Simulation summary

(110)-oriented V2CoPd surface (P4/mmm), t_film = 3.7 Å by HSE12s (remark: doubtful: it includes the strain energy of another functional's geometry) → surface energy per unit area 2.5 J/m²
Li2CdSiSe2STe (Cm) by DFT (PBEsol) → a 8.152 Å, unit-cell parameter b 8.105 Å, unit-cell parameter c 6.967 Å, density 4.097 g cm⁻³, mean NN distance 2.342 Å, mean bond length at the Se site for 4-fold coordination 2.500 Å
CaP2N4 (Cc), Mo_P (site 2 of 2), 1/8 substitution by N12 → net spin magnetisation per cell 1 Bohr magnetons
Ca2Rh3P (R-3m), v_Ca×, 24-atom cell, chemical potentials of the pure elements by r2SCAN+SOC → energy of formation 2.0 eV
LaAl2C2 (P-3m1) by DFT (PBEsol) → formation energy from the elements -0.3 eV per atom
SrBe2N2 (I4/mcm), (100) surface, 11.2 Å film by DFT (PBEsol) → surface energy per unit area 2.3 J/m²
A15 Cr, Mg_Cr (12-fold site), Mg doping level: 3.12% by r2SCAN meta-GGA → a 4.528 Å, average of the 12 shortest interatomic distances from the doping site 2.592 Å, ΔV/V (per-atom volumes) 1.270 %
Ba2SrAg2 (P4/mbm), Ba_Sr×, 30-atom cell, chemical potentials of the pure elements by r2SCAN+SOC (remark: doubtful: it includes the strain energy of another functional's geometry) → energy of formation 0.1 eV
Sr2SiO4 (Fddd), (010) surface, 10.2 Å film by HSE06 hybrid DFT → mean NN distance 1.850 Å, z_max − z_min of the slab's atomic positions 9.417 Å, separation of the closest pair of atoms 1.623 Å
Ag2CuSn (Pmmn) by DFT (PBEsol) → formation energy from the elements 0.0 eV per atom
(010)-oriented Mg3LaY2Ir3 surface (Amm2), t_film = 6.3 Å by HSE06 hybrid DFT → calculated E_gap 0.0 eV
SrNi2Zn3 (P6/mmm) by BLYP → volume per atom 18 Å³/atom
BaZnSi (P63/mmc), Ga substituting for Si, 25% Ga by r2SCAN meta-GGA → density of states within about 0.4 eV of the Fermi energy 0.430 states/eV per atom
HfNb3Mo2N6 (P3m1) by DFT (PBEsol) → a 2.958 Å, unit-cell parameter c 16.43 Å
Cs2KLi3Se3O12 (Imm2) by r2SCAN+D3(BJ)-ATM (remark: doubtful) → reciprocal of the direction-averaged inverse hole effective mass 2.494 m_e
LaPtRhGe2, (100)-oriented film, approximately 8 Å thick, indexed in the ordered unit cell, with Ni on the outermost Pt sites by HSE06 hybrid DFT → electron work function 3.9 eV